Calculations on gaseous BH(AsH3) (name: (arsine)hydridoboron) with r²SCAN-D4//ωB97X-D3(BJ) (remark: not checked against measurements; a ground state's spin is unsure; a species has a lower, rearranged form; the neutral has a lower form; this method's vertical and adiabatic electronic energies are in an impossible order, so at least one is poor) yield an adiabatic EA with rearrangement of the anion of 3.61 eV. Calculations on gaseous SiF3(iPr-amd) (name: (N,N'-diisopropylacetamidinato)trifluorosilane) with ωB97M-V//ωB97X-D3(BJ) (remark: not checked against measurements; the ion is at best metastable; a dipole-bound anion wouldn't show in this basis) yield an electron affinity E(optimized neutral) − E(optimized anion) of -0.06 eV. Calculations on gaseous OsBr2 (name: osmium dibromide) with r²SCAN-D4//ωB97X-D3(BJ) (remark: not checked against measurements; this method's vertical and adiabatic electronic energies are in an impossible order, so at least one is poor) yield an electron affinity E(optimized neutral) − E(optimized anion) of 2.98 eV and an E(neutral) − E(anion) at the anion's equilibrium geometry of 2.84 eV. With PBE0-D3(BJ)//ωB97X-D3(BJ), we obtain for gaseous GaMe3(thf) (name: trimethyl(tetrahydrofuran)gallium) (remark: not checked against measurements; the ion is at best metastable; a dipole-bound anion wouldn't show in this basis) an adiabatic electron affinity for forming the anion as weakly bound fragments of -0.44 eV. Calculations on gaseous MoO3 (name: molybdenum trioxide) with CCSD(T)//ωB97X-D3(BJ) yield an electron affinity E(optimized neutral) − E(optimized anion) of 3.13 eV. With PBE0-D3(BJ)//ωB97X-D3(BJ), we obtain for gaseous TePh2 (name: diphenyltellurium) (remark: not checked against measurements; the ion is at best metastable) an electron affinity E(optimized neutral) − E(optimized anion) of 0.04 eV and an E(neutral) − E(anion) at the anion's equilibrium geometry of 1.45 eV. With ωB97M-V//ωB97X-D3(BJ), we obtain for gaseous Mn(CO)(N2) (name: carbonyl(dinitrogen)manganese) (remark: not checked against measurements; a ground state's spin is unsure; spin-contaminated) an electron affinity E(optimized neutral) − E(optimized anion) of 0.82 eV. Calculations on gaseous WHEt4 (name: tetraethylhydridotungsten) with ωB97M-V//ωB97X-D3(BJ) (remark: not checked against measurements; a ground state's spin is unsure) yield an adiabatic EA with rearrangement of the anion of 0.77 eV.